When an O atom (bonded to 1 Ga and 2 Zn at 1.86 to 2.00 Å) in amorphous Ga-Zn mixed oxide with a molar Ga-to-Zn ratio of 2:1 (pristine, quenched model 7) is calculated with r2SCAN with semicore states (remark: such values missed their lab check; a learned potential made the glass), the NQCC C_Q for ¹⁷O is -3.41 MHz.
We ran r2SCAN with semicore states on an O atom (bonded to 3 Ga at 1.85 to 1.95 Å) in amorphous Ga-Zn mixed oxide with a molar Ga-to-Zn ratio of 5:1 (pristine, quenched model 3) (remark: such values missed their lab check; a learned potential made the glass) and found that its NQCC C_Q for ¹⁷O is 4.95 MHz.
We ran LAK on r2SCAN geometries on an O atom (bonded to 1 In and 3 Zn; 3.77 Å from the defect) at interstitial H (charge -1; as a hydroxyl; nearest metals Zn at 2.5 Å, In at 2.8 Å, Zn at 2.9 Å, Zn at 3.1 Å and In at 3.1 Å) in amorphous In-Zn mixed oxide with a molar In-to-Zn ratio of 1:2 (remark: such values missed their lab check; a learned potential made the glass; it may ionize in a larger cell; metals trap two of the electrons, and in HSE06 such forms are almost never as stable as charge +1) and found that its NQCC C_Q for ¹⁷O is 1.17 MHz.
We ran HSE06 on r2SCAN geometries on an O atom (bonded to 4 In; 3.99 Å from the defect) at interstitial H (charge -1; as H on metal; nearest metals Ga at 1.6 Å, In at 2.1 Å, In at 2.6 Å, In at 3.2 Å and In at 3.5 Å) in amorphous In-Ga mixed oxide with a molar In-to-Ga ratio of 2:1 (remark: such values missed their lab check; a learned potential made the glass; usually not the lowest form at this charge) and found that its NQCC C_Q for ¹⁷O is 4.45 MHz.
We ran LAK on r2SCAN geometries on an O atom (bonded to 2 In and 1 Ga; 3.98 Å from the defect) at an O vacancy with one H 3.5 Å away (charge -1; as H on metal; the missing O was bonded to 2 In and 1 Ga; the metals nearest to the vacant site are In at 1.7 Å, In at 1.8 Å, In at 2.1 Å, In at 3.0 Å and In at 3.6 Å) in a-In–Ga–Zn–O with cation ratio In:Ga:Zn = 4:1:1 (remark: such values missed their lab check; a learned potential made the glass; it may ionize in a larger cell; metals trap two of the electrons, and in HSE06 such forms are almost never as stable as charge +1) and found that its NQCC C_Q for ¹⁷O is 4.55 MHz.
We ran HSE06 on r2SCAN geometries on an O atom (bonded to 1 In and 2 Ga; 3.63 Å from the defect) at an O vacancy holding one H (charge -1; as H on metal; the missing O was bonded to 1 In and 2 Ga; nearest metals Ga at 1.7 Å, In at 2.0 Å, Ga at 3.0 Å, Ga at 3.5 Å and Ga at 3.5 Å) in amorphous In-Ga oxide (In:Ga = 1:1) (remark: such values missed their lab check; a learned potential made the glass; it may ionize in a larger cell; metals trap two of the electrons, and in HSE06 such forms are almost never as stable as charge +1; includes a lasting rearrangement of the glass) and found that its NQCC C_Q for ¹⁷O is 4.57 MHz.
We ran LAK on r2SCAN geometries on an O atom (bonded to 4 In; 2.91 Å from the defect) at interstitial H (charge -1; as H on metal; nearest metals In at 1.7 Å, In at 3.1 Å, In at 3.1 Å, In at 3.2 Å and In at 3.5 Å) in In2O3 (amorphous) (remark: such values missed their lab check; a learned potential made the glass; usually not the lowest form at this charge; includes a lasting rearrangement of the glass; the sign means little, as η is near 1) and found that its NQCC C_Q for ¹⁷O is -1.94 MHz.
We ran LAK on r2SCAN geometries on an O atom (bonded to 1 In, 1 Ga and 1 Zn; 3.92 Å from the defect) at interstitial H (charge +1; as a hydroxyl; nearest metals Ga at 2.4 Å, Zn at 2.6 Å, In at 2.7 Å, Ga at 3.2 Å and Zn at 3.3 Å) in amorphous InGaZnO4 with a low mass density of 4.75 g cm⁻³ (remark: such values missed their lab check; a learned potential made the glass; includes a lasting rearrangement of the glass) and found that its NQCC C_Q for ¹⁷O is 5.09 MHz.
We ran DFT-r2SCAN on an O atom (bonded to 3 In; 2.98 Å from the defect) at an O vacancy holding two H (charge 0; as two H on metals; the missing O was bonded to 3 In; nearest metals In at 2.0 Å, In at 2.3 Å, In at 2.5 Å, Zn at 2.9 Å and In at 3.4 Å) in amorphous In-Zn mixed oxide with a molar In-to-Zn ratio of 5:1 (remark: such values missed their lab check; a learned potential made the glass) and found that its NQCC C_Q for ¹⁷O is 5.72 MHz and its asymmetry ηQ of the quadrupole coupling tensor is 0.63.
We ran LAK on r2SCAN geometries on an O atom (bonded to 1 In and 2 Ga; 2.98 Å from the defect) at an O vacancy (charge 0; the missing O was bonded to 2 In and 1 Ga; nearest metals In at 1.6 Å, Ga at 1.8 Å, In at 2.7 Å, Ga at 3.0 Å and Ga at 3.3 Å) in amorphous In-Ga mixed oxide with a molar In-to-Ga ratio of 1:2 (remark: such values missed their lab check; a learned potential made the glass) and found that its NQCC C_Q for ¹⁷O is 5.00 MHz.
When an O atom (bonded to 4 Zn; 2.66 Å from the defect) at interstitial H (charge -1; as H on metal; nearest metals Zn at 1.7 Å, Ga at 1.7 Å, Zn at 2.5 Å, Zn at 2.9 Å and Zn at 3.1 Å) in a-In–Ga–Zn–O with cation ratio In:Ga:Zn = 1:3:6 is calculated with DFT-r2SCAN (remark: such values missed their lab check; a learned potential made the glass; usually not the lowest form at this charge; the sign means little, as η is near 1), the NQCC C_Q for ¹⁷O is -2.82 MHz and the asymmetry ηQ of the quadrupole coupling tensor is 0.98.
We ran DFT-r2SCAN on an O atom (bonded to 3 In and 1 Zn; 3.41 Å from the defect) at an O vacancy with one H 2.2 Å away (charge -1; as H on metal; the missing O was bonded to 2 In and 1 Zn; the metals nearest to the vacant site are In at 1.6 Å, In at 1.8 Å, Zn at 2.3 Å, In at 3.2 Å and In at 3.3 Å) in amorphous In-Zn oxide (In:Zn = 1:1) (remark: such values missed their lab check; a learned potential made the glass; the structure isn't a minimum in HSE06; it may ionize in a larger cell; metals trap two of the electrons, and in HSE06 such forms are almost never as stable as charge +1; the sign means little, as η is near 1) and found that its NQCC C_Q for ¹⁷O is -1.17 MHz and its asymmetry ηQ of the quadrupole coupling tensor is 0.96.
We ran LAK on r2SCAN geometries on an O atom (bonded to 1 In and 3 Zn; 3.56 Å from the defect) at interstitial H (charge -1; as H on metal; nearest metals Ga at 1.6 Å, Zn at 2.2 Å, Zn at 2.6 Å, Ga at 3.1 Å and Ga at 3.2 Å) in a-In–Ga–Zn–O with cation ratio In:Ga:Zn = 1:2:1 (remark: such values missed their lab check; a learned potential made the glass; usually not the lowest form at this charge; includes a lasting rearrangement of the glass) and found that its NQCC C_Q for ¹⁷O is -2.07 MHz.
We ran HSE06 on r2SCAN geometries on an O atom (bonded to 3 In and 1 Zn; 3.15 Å from the defect) at an O vacancy (charge +2; the missing O was bonded to 2 In, 1 Ga and 1 Zn; nearest metals In at 2.3 Å, In at 2.3 Å, Ga at 2.3 Å, Zn at 2.4 Å and Ga at 3.6 Å) in a-In–Ga–Zn–O with cation ratio In:Ga:Zn = 3:2:1 (remark: such values missed their lab check; a learned potential made the glass; includes a lasting rearrangement of the glass) and found that its NQCC C_Q for ¹⁷O is -4.59 MHz.
When an O atom (bonded to 1 In and 2 Ga at 1.86 to 2.17 Å) in a-In–Ga–Zn–O with cation ratio In:Ga:Zn = 1:4:1 (pristine, quenched model 3) is calculated with LAK on r2SCAN geometries (remark: such values missed their lab check; a learned potential made the glass; the sign means little, as η is near 1), the NQCC C_Q for ¹⁷O is -2.31 MHz.
We ran DFT-r2SCAN on an O atom (bonded to 4 Zn; 3.22 Å from the defect) at interstitial H (charge +1; as a hydroxyl; nearest metals Zn at 2.4 Å, Zn at 2.5 Å, Zn at 2.7 Å, In at 2.8 Å and Zn at 3.0 Å) in amorphous In-Zn mixed oxide with a molar In-to-Zn ratio of 1:3 (remark: such values missed their lab check; a learned potential made the glass) and found that its NQCC C_Q for ¹⁷O is -2.12 MHz and its asymmetry ηQ of the quadrupole coupling tensor is 0.88.